Simulation summary

DFT-HSE06 gives Ni on La's site in hexagonal La2O3 (space group P-3m1) (charge -2, spin 1/2, about C1 symmetry, nucleus: O with 1 Ni at 1.94 Å and 3 La at 2.37 to 2.43 Å, 1.94 Å from the atom with the most spin, mean of 2 alike) a principal ¹⁷O hyperfine value (smallest in size) of -0.28 MHz, a principal ¹⁷O hyperfine value (middle in size) of -2.14 MHz, a principal ¹⁷O hyperfine value (largest in size) of -9.13 MHz and a core-polarization part of the isotropic ¹⁷O hyperfine coupling of 0.10 MHz.
r2SCAN+rVV10 predicts that the etch step CF4(g) → CF3 (on 1 O and 1 Ti) + F (on 1 Ti), with the surface's Ti-O parted (CF4 breaking its C-F bond) on bare anatase TiO2(001) (1.28 nm² cell) (remark: not checked against measurements; the surface is metastable, as it has a lower form) has an adsorption energy before reaction (negative if bound) of -0.29 eV and a reaction energy (from the separated reactants to the product) of -2.69 eV.
DFT-r2SCAN gives an O atom (bonded to 4 Zn; 3.19 Å from the defect) at an O vacancy holding one H (charge +1; as H on metal; the missing O was bonded to 4 Zn; nearest metals Zn at 1.6 Å, Zn at 2.0 Å, Zn at 2.1 Å, Zn at 2.9 Å and Zn at 3.5 Å) in amorphous oxide of Ga and Zn in the atomic ratio 1:5 (remark: not checked against measurements; a learned potential made the glass; without the cell's charged background, about 0.2 eV higher per unit of positive charge; with the core hole its sign may differ) an initial-state O 1s binding-energy shift (relative to its element's mean in the defect-free film) of -0.25 eV and an initial-state O 1s binding-energy shift (relative to the same atom without the defect) of -0.16 eV.
BEEF-vdW on rev-vdW-DF2 geometries predicts that an ordered monolayer of the alcohol C18H38O (R-OH → RO* + ½ H2, R = octadecyl) on bare Cu(100) substrate (4.51 molecules per nm², 2 per cell) (remark: this kind of calculation missed its lab check; such changes were mostly too negative) has a change in work function on coating of -1.35 eV.